Simulation summary

* (11$\bar{2}$0) Y$_{3}$Se$_{2}$ surface [No. 167], 13.7 Å film: HSE06 E$_{vac}$ − E$_{F}$ 2.59 eV
* Sc5Si2Te2, (001) film, about 11 Å thick (on the ordered crystal's own axes), with Y for the outermost Sc: HISS E$_{vac}$ − E$_{F}$ 2.53 eV
* Pd$_{3}$NbZr$_{4}$, (110)-oriented film, about 7 Å thick, with Ag for the outermost Pd: HSE06 E$_{vac}$ − E$_{F}$ 4.12 eV
* (110) Co$_{2}$TiSc surface [No. 123], 8.4 Å film: r2SCAN (remark: doubtful) E$_{vac}$ − E$_{F}$ 4.09 eV
* (10$\bar{1}$1) LaC$_{8}$ surface [No. 191], 12.7 Å film: r2SCAN E$_{vac}$ − E$_{F}$ 1.88 eV
* (101) Co$_{5}$Mn surface [No. 123], 7.1 Å film: HSE06 (remark: doubtful) E$_{vac}$ − E$_{F}$ 4.27 eV
* (110) Zn$_{2}$Au$_{3}$Ti surface [No. 123], 6.5 Å film: PBEsol E$_{vac}$ − E$_{F}$ 4.62 eV
* (001) Al$_{3}$Y$_{2}$Si$_{2}$ surface [No. 12], 19.3 Å film: HSE06 E$_{vac}$ − E$_{F}$ 3.77 eV
* CoFePI [No. 25], 2D sheet, 3 layers: rev-vdW-DF2 (remark: doubtful) E$_{vac}$ − E$_{F}$ 3.26 eV
* (001) InCu$_{4}$Pd$_{7}$ surface [No. 2], 6.6 Å film: WC (remark: doubtful) E$_{vac}$ − E$_{F}$ 5.04 eV
* (100) SnNiBaGe$_{2}$ surface [No. 107], 6.9 Å film: PBEsol E$_{vac}$ − E$_{F}$ 3.57 eV
* (100) PtCo$_{2}$Mo surface [No. 119], 7.3 Å film: r2SCAN E$_{vac}$ − E$_{F}$ 4.73 eV